{"compound": "OH-terminated amorphous SiO2 (4.1 OH nm⁻²)", "system": "band of the umbrella of CH3 bonded to C (mixed with the wag of CH2 bonded to C and N; 2 modes per cell) at the reacting site before the step O-H* + (O)2Hf(NEtMe)2* → (O)3Hf(NEtMe)* + HNEtMe (earlier: Hf(NEtMe)4 binds at O-H and loses NEtMe as HNEtMe, then the grafted group loses NEtMe as HNEtMe to another O-H), lateral cell size 1.5 nm²", "method": "rev-vdW-DF2", "remark": "not checked against measurements; one small patch, and a learned potential made the glass", "infrared intensity (per cell, field normal to the surface) [km/mol]": 2.4}
{"compound": "hydroxyl-terminated monoclinic HfO2(-111) with 2.3 terminal and 2.3 bridged OH per nm²", "system": "band of the bend of OH bonded to two Hf (mixed with the symmetric Hf-O stretch of OH bonded to two Hf; the 6th highest in wavenumber of 6 such; one mode per cell) at the reacting site after the step O-H* + TaCl5 → O-TaCl4* + HCl, lateral cell size 1.3 nm²", "method": "r2SCAN+rVV10", "remark": "not checked against measurements; the product may have lower forms; less sure, as it couples to atoms that were held", "infrared intensity (per cell, field normal to the surface) [km/mol]": 0.8}
{"compound": "silicon (001) (clean, 2x1 reconstruction)", "system": "band of the symmetric Si-C stretch of C bonded to four Si (mixed with the motion of the slab's own bonds; skeletal bend at C bonded to four Si; one mode per cell) at the reacting site after the step SiH2Cl2(g) → SiHCl2* + H* (at the two atoms of one dimer (bare Si and bare C)), lateral cell size 2.4 nm²", "method": "GGA-PBEsol", "remark": "not checked against measurements; the product may have lower forms; rough, from few k-points", "infrared intensity (per cell, summed over both in-plane directions) [km/mol]": 460}
{"compound": "OH-terminated amorphous InGaZnO4 (6.9 OH nm⁻²)", "system": "band of the W-O stretch of OH bonded to Ga and W (one mode per cell) at the reacting site after the step O-WF5* + H2O → O-WF4(OH)* + HF (earlier: WF6 binds at O-H and loses F as HF), lateral cell size 1.2 nm²", "method": "rev-vdW-DF2", "remark": "not checked against measurements; one small patch, and a learned potential made the glass; the product may have lower forms", "infrared intensity (per cell, field normal to the surface) [km/mol]": 8.7}
{"compound": "β-Si3N4(0001) covered with NH2 (6.0 nm⁻²) and NH (6.0 nm⁻²)", "system": "band of the rock of NH2 bonded to Si (the lower in wavenumber of 2 such; one mode per cell) at the reacting site after the step N-MoF5* + N2H4 → N-MoF4(NHNH2)* + HF (earlier: MoF6 binds at N-H and loses F as HF; one surface proton had also moved), lateral cell size 1.5 nm²", "method": "rev-vdW-DF2", "remark": "not checked against measurements; the product may have lower forms", "infrared intensity (per cell, field normal to the surface) [km/mol]": 1.1}
{"compound": "bare Ru(0001)", "system": "band of the bend of CH bonded to two C and Ru (mixed with the C-C stretch of CH bonded to two C and Ru; the 4th highest in wavenumber of 6 such; 2 modes per cell) at the reacting site after the step RuCp2 → C10H9Ru* + H* (RuCp2 dissociates at a C-H bond of a ring), 1.0 nm² cell", "method": "rev-vdW-DF2", "remark": "not checked against measurements; the product may have lower forms", "infrared intensity (per cell, field normal to the surface) [km/mol]": 2.6}
{"compound": "hydroxylated α-Al2O3(0001), with 15.3 bridging OH per nm²", "system": "band of the O-H stretch of OH bonded to two Al (one mode per cell) at the reacting site after the step O-H* + O-Hf(OH)3* → (O)2Hf(OH)2* + H2O (earlier: HfCl4 binds at O-H and loses Cl as HCl, then H2O replaces the grafted group's Cl with OH, releasing HCl (three times)), 1.4 nm² cell", "method": "r2SCAN+rVV10", "remark": "not checked against measurements; the product may have lower forms", "infrared intensity (per cell, field normal to the surface) [km/mol]": 8.4}